Computed values

With r2SCAN, we obtain for V_O–N complex near the a-HfO2/a-In2O3 interface (5.4 Å into the amorphous HfO2 from interface 1) (remark: one site in one model; the defect moves or rebonds away from this site; includes a wider rearrangement of the stack; an unsure charge correction; the same calculation in HSE06 missed its lab check) a +4/+1 CTL referenced to the VBM of amorphous In2O3 of 0.77 eV.